bixbyite In2O3 in Ia-3, Au on In's site, S6-symmetric In site, neutral by hybrid DFT (HSE06) => shortest Au–O distance around Au (×4) 2.03 angstrom, force constant k of the Au–O stretch (4 nearest O atoms) 11.0 eV/Å², 5th to 6th shortest Au–O interatomic distance 2.60 angstrom, radial spring constant between gold and the 5th to 6th closest oxygen atoms 1.0 eV/Å²